Calculated properties

According to r²SCAN, a neutral Ca vacancy (VCa) in CuPt7Ca2P3 [No. 119] (pure-element reservoirs, 26-atom supercell) has a ΔE_f of 4.09 eV.